Computed values

[PBEsol ΔSCF on r2SCAN geometries] zinc-blende GaP (F-43m), O on P's site next to interstitial H, charge +2, atom: O with 1 H at 0.98 Å and 2 Ga at 2.06 Å, part of the defect (remark: such values missed their lab check; one k-point can split like atoms by about 0.3 eV): core-level O 1s binding-energy shift (relative to O on P's site at charge +1) = 1.52 eV
[binary-encounter-Bethe (BEB) theory on G0W0 levels//ωB97X-D3(BJ)] gaseous MoHCl3, name: trichlorohydridomolybdenum (remark: not checked against measurements): total electron-impact ionization cross section at 70 eV = 15.5 Å², total electron-impact ionization cross section at 100 eV = 14.9 Å², total electron-impact ionization cross section at 200 eV = 11.6 Å², total electron-impact ionization cross section at 500 eV = 6.70 Å², total electron-impact ionization cross section at 1000 eV = 4.03 Å²
[rev-vdW-DF2] Ni(CH₂CHCH₂)₂(ads) on (Al,Ni)-terminated NiAl(110) with CH₃(ads) already present at 6.4 nm⁻², in-plane cell area 0.94 nm² (remark: this method missed its lab check on clean surfaces): adsorption energy (negative if bound) = -0.59 eV
[PBEsol] α-cristobalite SiO2(101) with 4.9 single silanols per nm², band of the O-H stretch of OH bonded to Hf and Si (one mode per cell) at the reacting site after the step Hf-O-H* + ZnEt2 → Hf-O-ZnEt* + C2H6 (earlier: HfCl4 binds at O-H and loses Cl as HCl, then H2O replaces the grafted group's Cl with OH, releasing HCl (three times)), 1.6 nm² cell (remark: such values missed their lab check in r2SCAN+rVV10; another conformer than in r2SCAN+rVV10; the product may have lower forms): harmonic wavenumber = 3496 cm-1
[HSE06 on r2SCAN geometries] a-InZnO (In:Zn = 1:1), O atom (neighbours In at 2.04 Å (which has 5 O), In at 2.12 Å (5 O), In at 2.27 Å (6 O); 3.03 Å from the defect) at an O vacancy (charge +2; the missing O was bonded to 4 In; nearest metals In at 2.6 Å, In at 2.7 Å, In at 2.7 Å, In at 2.8 Å and Zn at 3.4 Å) (remark: such values missed their lab check; a learned potential made the glass; includes a lasting rearrangement of the glass): quadrupole coupling C_Q of ¹⁷O = 3.39 MHz, field-gradient asymmetry η = 0.69
[ωB97M-V/C-PCM//B3LYP-D4] the aqueous cleavage of the Si-N bond of SiF3-N(SiH3)2 (a cluster model of silicon nitride) by HF2⁻, no further explicit waters, etchant at 1 mol/L, associative path (remark: this method missed its lab check; with so few waters the barrier may be far off; ωB97M-V's Si-N barriers are far below those from measured etch rates): Gibbs energy barrier at 25 °C (largest rise from the reactants or any minimum reached first) = 54.6 kJ/mol, log10 of the Eyring rate per bond in s⁻¹ (25 °C, 1 mol/L of etchant) = 3.2
[HSE06 on r2SCAN geometries] a-GaZnO (Ga:Zn = 1:5), O atom (neighbours Ga at 1.85 Å (which has 4 O), Zn at 1.94 Å (4 O), Zn at 1.99 Å (4 O); 2.36 Å from the defect) at an O vacancy (charge +2; the missing O was bonded to 1 Ga and 2 Zn; nearest metals Zn at 2.0 Å, Zn at 2.7 Å, Ga at 2.7 Å, Zn at 2.8 Å and Zn at 3.0 Å) (remark: such values missed their lab check; a learned potential made the glass; includes a lasting rearrangement of the glass): quadrupole coupling C_Q of ¹⁷O = 5.62 MHz, field-gradient asymmetry η = 0.47
[r2SCAN with semicore states] amorphous In-Ga-Zn-O (In:Ga:Zn = 1:4:1), O atom (bonded to 1 In, 1 Ga and 1 Zn at 1.81 to 2.12 Å), pristine structure from quench run 6 (remark: such values missed their lab check; a learned potential made the glass): quadrupole coupling C_Q of ¹⁷O = 5.39 MHz
[PBEsol ΔSCF on r2SCAN+rVV10 geometries] bare NiSi (010) substrate (Pnma axes, b < a, c), C atom (bonded to 3 H and C; one of 2 alike) of intact adsorbed acetylacetone (enol), at a coverage of 0.89/nm² (remark: not checked against measurements; the thin slab distorts; the surface is metastable, as it has a lower form): core-level C 1s binding-energy shift (relative to C bonded to 3 H and C in gaseous Hacac, a mean over 2 such atoms, after adding the adsorbate-free surface's work function) = -1.22 eV
[TASK] interstitial Zn near the amorphous-SiO₂-on-amorphous-InGaZnO₄ interface (model 2), within amorphous SiO₂, 0.7 Å off interface 1, attached to 4 O in charge state q = +2, to 4 O in charge state q = 0 (remark: one site in one model; includes a wider rearrangement of the stack; not converged with the cell's size; the same calculation in HSE06 missed its lab check): effective correlation energy U (charge +1) = -0.19 eV
[harmonic transition-state theory on RPBE//rev-vdW-DF2] reaction Ir(C2H4)2(Cp)* → Ir(cyclo[CCHCHCHCH])(C2H4)2* + H* on Ir(211) precovered with 7.7 O per nm², in-plane cell area 1.82 nm² (remark: may be too fast, as any rise to the separated fragments isn't counted): log10 of the forward rate constant in s⁻¹ (200 °C) = -0.5, log10 of the forward rate constant in s⁻¹ (300 °C) = 1.7, log10 of the forward rate constant in s⁻¹ (400 °C) = 3.4
[HSE06 on r2SCAN geometries] amorphous Ga-Zn oxide (Ga:Zn = 2:1), Zn atom (bonded to 4 O; 3.14 Å from the defect) at interstitial H (charge -1; as H on metal; nearest metals Ga at 1.5 Å, Ga at 2.6 Å, Ga at 2.8 Å, Ga at 3.1 Å and Zn at 3.1 Å) (remark: such values missed their lab check; a learned potential made the glass; usually not the lowest form at this charge; includes a lasting rearrangement of the glass; the sign means little, as η is near 1): quadrupole coupling C_Q of ⁶⁷Zn = -16.5 MHz
[RPBE//r2SCAN+rVV10] bare W(110) following nitrogen adsorption, 10.6 × 10¹⁴ cm⁻² N added, reaction 1/2 N2(g) → N(surface), surface area of 0.85 nm² per cell (remark: r2SCAN+rVV10 missed its lab check; a rebuilt layer, which a real surface needn't reach): mean reaction energy (from zero up to this coverage) = -1.18 eV, mean reaction energy (from 7.1 per nm² up to this coverage) = -0.76 eV
[rev-vdW-DF2] clean Ru(0001) surface, band of the skeletal bend at C bonded to O, two Ru and W (mixed with the skeletal bend at C bonded to O and W; skeletal bend at W bonded to five C and four Ru; the highest in wavenumber of 3 such; one mode per cell) at the reacting site before the step W(CO)5* → W(CO)4* + CO* (earlier: W(CO)6 dissociates at its bond to CO), in-plane cell area of 1.0 nm² (remark: such values missed their lab check in r2SCAN+rVV10): harmonic wavenumber = 507 cm-1
[r2SCAN] a-GaZnO (Ga:Zn = 1:1), O atom (bonded to 2 Ga and 1 Zn; 3.19 Å from the defect) at interstitial H (charge +1; as a hydroxyl; nearest metals Ga at 2.4 Å, Ga at 2.5 Å, Ga at 2.6 Å, Zn at 2.9 Å and Zn at 3.1 Å) (remark: not checked against measurements; a learned potential made the glass; includes a lasting rearrangement of the glass; without the cell's charged background, about 0.2 eV higher per unit of positive charge; with the core hole its sign may differ): initial-state O 1s binding-energy shift (relative to its element's mean in the defect-free film) = 0.12 eV, initial-state O 1s binding-energy shift (relative to the same atom without the defect) = -0.05 eV
[r2SCAN on HSE06 geometries] sinoite (Si₂N₂O), fluorine at the oxygen position neighboring phosphorus at the silicon position (F_O–P_Si), charge -1, spin 1/2, about C1 symmetry, nucleus: Si with 1 O at 1.64 Å and 3 N at 1.66 to 1.76 Å, 3.42 Å from the atom with the most spin, mean of 2 alike (remark: this charge is never the stable one): net spin on the atom (in its Voronoi cell) = 0.019 electrons
[r2SCAN] monoclinic ZrO₂ (P2₁/c), chlorine at the oxygen position neighboring a missing oxygen atom (Cl_O–v_O), charge +1, on the O site with 3 Zr at 2.05 to 2.16 Å, atom: Zr with 5 O at 2.06 to 2.24 Å and 1 Cl at 2.53 Å, 2.1 Å from the defect: Bader charge of Zr (ground state) = 2.31 e, change in the Bader charge of Zr (from the perfect crystal) = -0.35 e
[HISS] Si_Hf defect near the interface between amorphous HfO₂ and the amorphous In₃GaZn₂O₈ beneath it, site in the amorphous HfO₂ film, 2.5 Å off interface 1, CN = 8 (O) (remark: one site in one model; a metastable level in HSE06; the glass itself may hold the carrier; involves a charge at which the stack's own anions bond to each other; not converged with the cell's size; the same calculation in HSE06 missed its lab check): transition level above valence band of amorphous In3GaZn2O8 (+3/+2) = 0.50 eV
[r2SCAN+rVV10] Si(100)-(2×1) with every dimer capped by one NH₂ and one H, the NH₂ groups aligned on one side of the row, B atom (bonded to 3 F, and to N of the surface) of intact adsorbed BF3, at a coverage of 0.85/nm²: shortest bond length B-F = 1.37 Å, longest bond length B-F = 1.39 Å, bond length B-N (to the surface) = 1.61 Å, height above the adsorbate-free surface's top heavy atom = 0.2 Å
[HSE06-D3(BJ)//r2SCAN+rVV10] Si0.5Ge0.5(100)-(2×1), with one Cl on each dimer atom, etch step (*Si)GeCl3 + *Si-Cl → *Si-*Si + GeCl4(g), where the two that stay were already bonded before the step (GeCl4 leaving, with a neighbour's Cl; once the site has reacted with 2 HCl), at the Ge that starts bonded to Cl at 2.15, Cl at 2.16, Cl at 2.16 and Si at 2.45 Å, whose 2.45 Å bond breaks, 1.22 nm² cell (remark: r2SCAN+rVV10 missed its lab check on barriers; a higher saddle may lie on the way; includes the strain of a crowded layer; its electronic state is in doubt; one random arrangement of the alloy; the saddle covers only part of the step): activation barrier = 1.71 eV
[r2SCAN on r2SCAN+rVV10 geometries] InGaZnO₄ (amorphous, 6.9 surface OH per nm²), surface O atom (bonded to Ga, and to Ga of the adsorbate; accepting an H bond from O; 0.6 Å below the adsorbate-free surface's top heavy atom) beside the adsorbed product of the step O-Ga(NMe2)2* + H2O → O-Ga(NMe2)(OH)* + HNMe2 (earlier: Ga(NMe2)3 monomer binds at O-H and loses NMe2 as HNMe2), at a coverage of 0.86/nm² (remark: one small patch, and a learned potential made the glass; the surface is metastable, as it has a lower form; the product may have lower forms): Bader charge of O (ground state) = -1.26 e, Bader charge of O (with the core hole, counting its charge) = -0.75 e
[PBEsol on HSE06 geometries] ferroelectric orthorhombic HfO₂, yttrium at the hafnium position neighboring zirconium at the hafnium position (Y_Hf–Zr_Hf), charge +1, spin 1, about C1 symmetry, nucleus: O with 2 Hf at 2.10 to 2.14 Å, 1 O at 2.31 Å and 1 Y at 2.37 Å, 4.39 Å from the atom with the most spin (remark: the electron may be partly the host's own): isotropic ¹⁷O hyperfine coupling a = -14.4 MHz, axial ¹⁷O hyperfine coupling b (A∥ = a + 2b) = -33.2 MHz, quadrupole coupling eQVzz/h of ¹⁷O = -6.50 MHz, net spin on the atom (in its Voronoi cell) = 0.436 electrons
[PBEsol] a 3-atom Ti cluster on monolayer MoS2, lowest form found, unreacted with the surface (remark: the same calculation in r2SCAN+rVV10 missed its lab check; the intact adatom is only metastable; rests on an intact structure that is metastable against reacting with the surface): binding energy per atom against isolated adatoms (positive if bound) = 1.39 eV, energy to detach one atom as an isolated adatom = 2.98 eV
[RPBE//rev-vdW-DF2] H-transfer step from adsorbed CHCHCCH to the Rh(100) surface, CHCHCCH* → CHCCHC* + H* (remark: not checked against measurements): reaction energy (each species adsorbed separately) = 0.15 eV
[TASK on r2SCAN geometries] GaAlAs₂ (space group P-4m2) in which Si replaces 3.12% of the Al atoms (3.4×10²⁰ cm⁻³), non-SOC calculation, ordered alloy host at its undoped r2SCAN lattice constants, periodic neutral impurity array (remark: the same calculation in HSE06 missed its lab check): optical effective mass (undoped host with as many electrons in rigid bands) = 0.281 m_e, unscreened plasma energy (undoped host with as many electrons in rigid bands) = 1.30 eV
[r2SCAN+rVV10] cubic zinc-blende AlN with 4.17% of the cations substituted by Sr and 4.17% by Hf, relaxed lattice parameters and positions (zero stress), one Al₄₄Sr₂Hf₂N₄₈ SQS, no configurational averaging (remark: not checked against measurements): energy relative to the wurtzite phase = 74.3 meV per formula unit
[r2SCAN] amorphous In-Ga-Zn oxide (In:Ga:Zn = 3:1:1), O atom (bonded to 2 In and 2 Ga; 3.82 Å from the defect) at interstitial H (charge -1; as a hydroxyl; nearest metals Ga at 2.6 Å, Ga at 2.7 Å, In at 2.7 Å, In at 2.8 Å and In at 3.2 Å) (remark: such values missed their lab check; a learned potential made the glass; metals trap two of the electrons, and in HSE06 such forms are almost never as stable as charge +1): quadrupole coupling C_Q of ¹⁷O = 4.74 MHz, field-gradient asymmetry η = 0.44
[PBEsol (partly with r2SCAN force constants) + T-matrix and Boltzmann transport] GaAs, gold at the gallium position (Au_Ga), defect conc. 1E20/cm³, zero charge, 2 unpaired e⁻ (remark: the same calculation in r2SCAN missed its lab check; leaves out scattering by the defect's spin or reorientation; rough, as its electronic state depends on the k-points): mean phonon-defect scattering rate from the force-constant change alone (0.5 THz) = 0.36 ns⁻¹, mean phonon-defect scattering rate from the force-constant change alone (1 THz) = 14 ns⁻¹, mean phonon-defect scattering rate from the force-constant change alone (1.5 THz) = 110 ns⁻¹, mean phonon-defect scattering rate from the force-constant change alone (2 THz) = 63 ns⁻¹, mean phonon-defect scattering rate from the force-constant change alone (3 THz) = 50 ns⁻¹, mean phonon-defect scattering rate from the force-constant change alone (4 THz) = 6.5 ns⁻¹
[DD-RSH-CAM] ordered Mg₀.₇₅Cd₀.₂₅Te (P4̄3m), silicon at the cadmium position (Si_Cd), alloy with an ordered atomic arrangement (remark: spin-orbit coupling matters here, and is left out): transition level above valence band (+2/+1) = 1.52 eV, transition level below conduction band (+2/+1) = 1.83 eV, transition level above valence band (+1/0) = 1.77 eV, transition level below conduction band (+1/0) = 1.59 eV, transition level above valence band (0/-1) = 3.07 eV, transition level below conduction band (0/-1) = 0.28 eV
[RPBE] Cu on the W site at the (112)[11̄0] symmetric tilt grain boundary in C11b WSi₂, solute coverage of one atom per 0.82 nm² (remark: not checked against measurements): segregation energy from a substitutional site in bulk WSi2 (negative if bound) (most stable site) = -0.33 eV
[LC-ωPBE-D3(BJ)/SMD//B3LYP-D4] H₃O⁺-mediated hydrolytic rupture of the Hf–N bond of the oxidized hafnium nitride surface model Hf(OH)₃-NHHf(OH)₃ in aqueous acid, microsolvated by 3 additional H2O, c(etchant) = 1 mol/L, bond hydrolysis (remark: this method missed its lab check; includes the metal's uptake of water; the metal may hold too few waters; forms with a further bridge, which can be much lower, were left out): Gibbs energy of the reactant complex relative to the separated reactants (25 °C) = -196.7 kJ/mol
[DD-PBE0 on HSE06 geometries] h-BN (P6₃/mmc), aluminum at the boron position neighboring silicon at the boron position (Al_B–Si_B), in the 0 charge state with spin 1/2, roughly C1 point symmetry, at the measured lattice: net spin on all the Al atoms = 0.00 electrons, net spin on all the B atoms = 0.10 electrons, net spin on all the N atoms = 0.31 electrons, net spin on all the Si atoms = 0.59 electrons